Ga_Hf near the a-HfO2/a-InGaZn4O7 interface, 2.1 Å into the amorphous HfO2 from interface 2, at a site bonded to 8 O by HSE06 hybrid DFT (remark: one site in one model; involves a charge at which the stack's own anions bond to each other; this method missed its lab check; includes rebonding) -> vertical level above valence band of amorphous InGaZn4O7 (charge +2 to +1) 2.91 eV, relaxation energy after the vertical transition (charge +2 to +1) 1.78 eV, mass-weighted displacement ΔQ between the charge states (+2/+1) 7.5 amu^½ Å